DFT results

Task: estimate the r²SCAN molecular dynamics result for the recoil ejection of Pd from the surface of bare Pd(110) slab (kick along the outward normal to the Pd atom, which has 7 Pd-Pd bonds to the surface and is outermost, 0.86 nm² cell at 0 K, one trajectory after a recoil of 5.061 eV).
Answer: outward normal displacement of Pd at t = 196.98 fs 3.55 angstrom and outward normal displacement of Pd at t = 250.98 fs 4.03 angstrom